Calculations on the ligand redistribution BBr3(g) + GeH4(g) → BHBr2(g) + GeH3Br(g) with transition-state theory with Eckart tunneling on PW6B95-D3(BJ)//ωB97X-D3(BJ) (remark: not checked against measurements) yield a base-10 logarithm of the limiting high-pressure rate constant k∞ in cm³ molecule⁻¹ s⁻¹ at 100 °C of -24.8, a base-10 logarithm of the limiting high-pressure rate constant k∞ in cm³ molecule⁻¹ s⁻¹ at 200 °C of -22.4, a base-10 logarithm of the limiting high-pressure rate constant k∞ in cm³ molecule⁻¹ s⁻¹ at 300 °C of -20.7 and a base-10 logarithm of the limiting high-pressure rate constant k∞ in cm³ molecule⁻¹ s⁻¹ at 400 °C of -19.5.